[HSE06 on r2SCAN geometries] amorphous In-Ga-Zn oxide (In:Ga:Zn = 10:1:1), In atom (bonded to 4 O; to 5 O without the defect; 2.30 Å from the defect) at an O vacancy (charge +2; the missing O was bonded to 3 In; nearest metals In at 2.1 Å, In at 2.3 Å, In at 2.5 Å, In at 2.9 Å and In at 3.4 Å) (remark: such values missed their lab check, which had only other elements; a learned potential made the glass): quadrupole coupling C_Q of ¹¹⁵In = 223 MHz
[r2SCAN with semicore states] amorphous indium zinc oxide with an atomic In:Zn ratio of 1:2, In atom (bonded to 6 O at 2.11 to 2.19 Å), sample 1, generated by quenching, no defect introduced (remark: such values missed their lab check, which had only other elements; a learned potential made the glass; the sign means little, as η is near 1): quadrupole coupling C_Q of ¹¹⁵In = -60 MHz
[HSE06 on r2SCAN geometries] non-crystalline InGaZnO4, In atom (bonded to 6 O; 3.56 Å from the defect) at interstitial H (charge -1; as a hydroxyl; nearest metals Ga at 2.4 Å, Zn at 2.7 Å, In at 2.7 Å, Ga at 2.9 Å and Ga at 3.0 Å) (remark: such values missed their lab check, which had only other elements; a learned potential made the glass; metals trap two of the electrons, and in HSE06 such forms are almost never as stable as charge +1; includes a lasting rearrangement of the glass): quadrupole coupling C_Q of ¹¹⁵In = 277 MHz
[r2SCAN with semicore states] amorphous indium gallium oxide with an atomic In:Ga ratio of 1:2, In atom (bonded to 6 O at 2.01 to 2.55 Å), sample 1, generated by quenching, no defect introduced (remark: such values missed their lab check, which had only other elements; a learned potential made the glass): quadrupole coupling C_Q of ¹¹⁵In = -265 MHz
[HSE06 on r2SCAN geometries] amorphous indium zinc oxide with an atomic In:Zn ratio of 2:1, In atom (bonded to 5 O; to 6 O without the defect; 2.35 Å from the defect) at an O vacancy (charge 0; the missing O was bonded to 3 In; nearest metals In at 1.4 Å, In at 2.1 Å, In at 2.4 Å, In at 3.3 Å and In at 3.3 Å) (remark: such values missed their lab check, which had only other elements; a learned potential made the glass; the sign means little, as η is near 1): quadrupole coupling C_Q of ¹¹⁵In = -194 MHz
[LAK on r2SCAN geometries] amorphous In-Ga-Zn oxide (In:Ga:Zn = 5:1:6), In atom (bonded to 5 O; to 6 O without the defect; 2.41 Å from the defect) at an O vacancy (charge +2; the missing O was bonded to 2 In and 2 Zn; nearest metals Zn at 2.3 Å, In at 2.4 Å, Zn at 2.5 Å, In at 2.6 Å and Zn at 3.0 Å) (remark: such values missed their lab check, which had only other elements; a learned potential made the glass): quadrupole coupling C_Q of ¹¹⁵In = 183 MHz
[LAK on r2SCAN geometries] amorphous In-Ga oxide (In:Ga = 1:1), In atom (bonded to 5 O; 3.95 Å from the defect) at interstitial H (charge -1; as H on metal; nearest metals In at 1.8 Å, Ga at 2.3 Å, Ga at 2.9 Å, In at 3.0 Å and Ga at 3.2 Å) (remark: such values missed their lab check, which had only other elements; a learned potential made the glass; usually not the lowest form at this charge): quadrupole coupling C_Q of ¹¹⁵In = 180 MHz
[LAK on r2SCAN geometries] a-In–Ga–Zn–O with cation ratio In:Ga:Zn = 5:1:3, In atom (neighbours O at 2.20, 2.23, 2.23, 2.25, 2.30 and 2.44 Å; H at 1.88 Å; nearest metal Zn at 3.08 Å; 1.88 Å from the defect) at interstitial H (charge -1; as H on metal; nearest metals In at 1.9 Å, In at 1.9 Å, In at 2.5 Å, In at 2.8 Å and Zn at 3.3 Å) (remark: such values missed their lab check, which had only other elements; a learned potential made the glass; usually not the lowest form at this charge): quadrupole coupling C_Q of ¹¹⁵In = -161 MHz, field-gradient asymmetry η = 0.42
[r2SCAN with semicore states] a-In–Ga–Zn–O with cation ratio In:Ga:Zn = 2:1:1, In atom (bonded to 5 O at 2.10 to 2.23 Å), sample 1, generated by quenching, no defect introduced (remark: such values missed their lab check, which had only other elements; a learned potential made the glass; the sign means little, as η is near 1): quadrupole coupling C_Q of ¹¹⁵In = -50 MHz
[DFT-r2SCAN] a-In–Ga–Zn–O with cation ratio In:Ga:Zn = 3:1:1, In atom (bonded to 5 O; 3.97 Å from the defect) at an O vacancy holding one H (charge -1; as H on metal; the missing O was bonded to 3 In and 1 Ga; nearest metals Ga at 1.4 Å, In at 2.0 Å, In at 2.5 Å, In at 3.6 Å and Ga at 3.9 Å) (remark: such values missed their lab check, which had only other elements; a learned potential made the glass; metals trap two of the electrons, and in HSE06 such forms are almost never as stable as charge +1): quadrupole coupling C_Q of ¹¹⁵In = 153 MHz, field-gradient asymmetry η = 0.08
[LAK on r2SCAN geometries] a-In–Ga–Zn–O with cation ratio In:Ga:Zn = 4:2:3, In atom (bonded to 6 O at 2.11 to 2.36 Å), sample 1, generated by quenching, no defect introduced (remark: such values missed their lab check, which had only other elements; a learned potential made the glass): quadrupole coupling C_Q of ¹¹⁵In = -210 MHz
[LAK on r2SCAN geometries] a-In–Ga–Zn–O with cation ratio In:Ga:Zn = 1:1:4, In atom (bonded to 6 O; 3.59 Å from the defect) at an O vacancy holding one H (charge -1; as H on metal; the missing O was bonded to 1 Ga and 2 Zn; nearest metals Zn at 1.6 Å, Zn at 1.7 Å, Zn at 2.1 Å, Zn at 2.2 Å and Zn at 3.3 Å) (remark: such values missed their lab check, which had only other elements; a learned potential made the glass; it may ionize in a larger cell; metals trap two of the electrons, and in HSE06 such forms are almost never as stable as charge +1; includes a lasting rearrangement of the glass): quadrupole coupling C_Q of ¹¹⁵In = 207 MHz
[HSE06 on r2SCAN geometries] amorphous indium gallium oxide with an atomic In:Ga ratio of 1:5, In atom (bonded to 5 O; 2.95 Å from the defect) at an O vacancy holding two H (charge 0; as two H on metals; the missing O was bonded to 3 Ga; nearest metals Ga at 2.0 Å, Ga at 2.0 Å, Ga at 2.5 Å, Ga at 3.2 Å and Ga at 3.6 Å) (remark: such values missed their lab check, which had only other elements; a learned potential made the glass): quadrupole coupling C_Q of ¹¹⁵In = 261 MHz
[LAK on r2SCAN geometries] a-In–Ga–Zn–O with cation ratio In:Ga:Zn = 1:3:2, In atom (with a share of the trapped electrons; neighbours O at 2.23, 2.37, 2.50 and 2.50 Å; nearest metal Zn at 2.98 Å; 2.7 Å from the defect) at interstitial H (charge -1; as a hydroxyl; nearest metals Zn at 2.5 Å, In at 2.7 Å, Ga at 2.8 Å, In at 2.8 Å and In at 3.0 Å) (remark: such values missed their lab check, which had only other elements; a learned potential made the glass; metals trap two of the electrons, and in HSE06 such forms are almost never as stable as charge +1; includes a lasting rearrangement of the glass): quadrupole coupling C_Q of ¹¹⁵In = -271 MHz, field-gradient asymmetry η = 0.17
[LAK on r2SCAN geometries] a-In–Ga–Zn–O with cation ratio In:Ga:Zn = 4:1:1, In atom (bonded to 5 O; 3.72 Å from the defect) at an O vacancy holding one H (charge +1; as H on metal; the missing O was bonded to 4 In; nearest metals In at 2.0 Å, In at 2.3 Å, In at 2.6 Å, In at 2.6 Å and In at 3.5 Å) (remark: such values missed their lab check, which had only other elements; a learned potential made the glass): quadrupole coupling C_Q of ¹¹⁵In = -85 MHz
[r2SCAN with semicore states] amorphous indium zinc oxide with an atomic In:Zn ratio of 5:1, In atom (bonded to 5 O at 2.07 to 2.27 Å) (the higher in coupling of 2 such), sample 2, generated by quenching, no defect introduced (remark: such values missed their lab check, which had only other elements; a learned potential made the glass): quadrupole coupling C_Q of ¹¹⁵In = 302 MHz
[LAK on r2SCAN geometries] a-In–Ga–Zn–O with cation ratio In:Ga:Zn = 3:1:2, In atom (bonded to 6 O; 3.82 Å from the defect) at interstitial H (charge -1; as H on metal; nearest metals Ga at 1.8 Å, In at 1.8 Å, Zn at 2.9 Å, In at 3.0 Å and In at 3.3 Å) (remark: such values missed their lab check, which had only other elements; a learned potential made the glass; usually not the lowest form at this charge): quadrupole coupling C_Q of ¹¹⁵In = 179 MHz
[DFT-r2SCAN] a-In–Ga–Zn–O with cation ratio In:Ga:Zn = 2:2:1, In atom (bonded to 5 O at 1.98 to 2.29 Å), sample 7, generated by quenching, no defect introduced (remark: such values missed their lab check, which had only other elements; a learned potential made the glass): quadrupole coupling C_Q of ¹¹⁵In = -229 MHz, field-gradient asymmetry η = 0.46
[HSE06 on r2SCAN geometries] a-In–Ga–Zn–O with cation ratio In:Ga:Zn = 3:2:1, In atom (bonded to 5 O; 3.96 Å from the defect) at an O vacancy holding one H (charge -1; as H on metal; the missing O was bonded to 2 In, 1 Ga and 1 Zn; nearest metals Ga at 2.1 Å, In at 2.1 Å, Zn at 2.4 Å, In at 2.5 Å and In at 3.6 Å) (remark: such values missed their lab check, which had only other elements; a learned potential made the glass; metals trap two of the electrons, and in HSE06 such forms are almost never as stable as charge +1; includes a lasting rearrangement of the glass): quadrupole coupling C_Q of ¹¹⁵In = 254 MHz
[DFT-r2SCAN] amorphous indium zinc oxide with an atomic In:Zn ratio of 1:3, In atom (bonded to 5 O; 3.80 Å from the defect) at an O vacancy (charge +2; the missing O was bonded to 4 Zn; nearest metals Zn at 2.4 Å, Zn at 2.5 Å, Zn at 2.5 Å, Zn at 2.6 Å and Zn at 2.8 Å) (remark: such values missed their lab check, which had only other elements; a learned potential made the glass): quadrupole coupling C_Q of ¹¹⁵In = 162 MHz, field-gradient asymmetry η = 0.40
[DFT-r2SCAN] a-In–Ga–Zn–O with cation ratio In:Ga:Zn = 1:1:2, In atom (with a share of the trapped electrons; neighbours O at 2.09, 2.12 and 2.28 Å; nearest metal Zn at 2.53 Å; 2.9 Å from the defect) at interstitial H (charge -1; as a hydroxyl; nearest metals Zn at 2.6 Å, Zn at 2.6 Å, Ga at 2.6 Å, Ga at 2.6 Å and In at 2.9 Å) (remark: such values missed their lab check, which had only other elements; a learned potential made the glass; metals trap two of the electrons, and in HSE06 such forms are almost never as stable as charge +1; includes a lasting rearrangement of the glass): quadrupole coupling C_Q of ¹¹⁵In = -393 MHz, field-gradient asymmetry η = 0.84
[LAK on r2SCAN geometries] amorphous In-Ga oxide (In:Ga = 3:1), In atom (bonded to 6 O; 3.60 Å from the defect) at interstitial H (charge -1; as a hydroxyl; nearest metals In at 2.6 Å, In at 2.8 Å, In at 2.8 Å, In at 2.9 Å and Ga at 3.0 Å) (remark: such values missed their lab check, which had only other elements; a learned potential made the glass; the structure isn't a minimum in HSE06; it may ionize in a larger cell; metals trap two of the electrons, and in HSE06 such forms are almost never as stable as charge +1; includes a lasting rearrangement of the glass): quadrupole coupling C_Q of ¹¹⁵In = -183 MHz
[HSE06 on r2SCAN geometries] a-In–Ga–Zn–O with cation ratio In:Ga:Zn = 2:1:2, In atom (neighbours O at 2.07, 2.12, 2.23 and 2.31 Å; H at 1.83 Å; nearest metal Zn at 3.17 Å; 1.83 Å from the defect) at an O vacancy holding one H (charge +1; as H on metal; the missing O was bonded to 3 In; nearest metals In at 2.1 Å, In at 2.1 Å, In at 2.6 Å, In at 3.3 Å and Zn at 3.5 Å) (remark: such values missed their lab check, which had only other elements; a learned potential made the glass): quadrupole coupling C_Q of ¹¹⁵In = 237 MHz, field-gradient asymmetry η = 0.80
[HSE06 on r2SCAN geometries] amorphous indium zinc oxide with an atomic In:Zn ratio of 1:1, In atom (bonded to 6 O at 2.09 to 2.33 Å), sample 4, generated by quenching, no defect introduced (remark: such values missed their lab check, which had only other elements; a learned potential made the glass): quadrupole coupling C_Q of ¹¹⁵In = -253 MHz
[LAK on r2SCAN geometries] a-In–Ga–Zn–O with cation ratio In:Ga:Zn = 1:4:1, In atom (bonded to 5 O at 2.03 to 2.27 Å) (the higher in coupling of 2 such), sample 2, generated by quenching, no defect introduced (remark: such values missed their lab check, which had only other elements; a learned potential made the glass): quadrupole coupling C_Q of ¹¹⁵In = -264 MHz